NaTi5O4 (P63/mmc, no. 194) | r²SCAN+rVV10 | G-modulus: 86 GPa | Young's modulus (Y): 220 GPa
Ba2O(O2) (C2/m) | r²SCAN+rVV10 | G-modulus: 37 GPa | Young's modulus (Y): 95 GPa
Hf6O (R-3, no. 148) | r2SCAN | G-modulus: 78 GPa | Young's modulus (Y): 197 GPa
AgAlP2S6 (P-31c) | r²SCAN+rVV10 | G-modulus: 20 GPa | Young's modulus (Y): 49 GPa
Y5AlSi6O21 (C2) | PBEsol | G-modulus: 59 GPa | Young's modulus (Y): 156 GPa
Mn2Ti2F15 (P21, no. 4) | r²SCAN+U+rVV10 | G-modulus: 11 GPa | Young's modulus (Y): 27 GPa
Be2GaGeSiN5 (C2221) | r2SCAN | G-modulus: 153 GPa | Young's modulus (Y): 372 GPa
Ni5PtN2 (Cmmm, no. 65) | r2SCAN | G-modulus: 76 GPa | Young's modulus (Y): 206 GPa